Simulation summary

* Na2 S1 in P21/m: DFT-HSE06 calculated band gap 3.09 eV